DFT results

Crystal	Case	Functional	Length of the new Cu-H bond in the product [Å]
α-cristobalite SiO2(101) with 4.9 single silanols per nm²	reaction O-Cu(acac)* + H2 → O-CuH* + Hacac (co-reactant's ligand exchange; following O-H* + Cu(acac)2 → O-Cu(acac)* + Hacac; the grafted Cu is bonded to one O of the surface), 1.63 nm² cell	r2SCAN+rVV10	1.50